Simulation summary

Sc3Y4 (I4/mmm, No. 139), (110) facet, 12.1 Å film
functional: HSE
remark: doubtful: it includes the strain energy of another functional's geometry
surface energy: 1.02 J/m2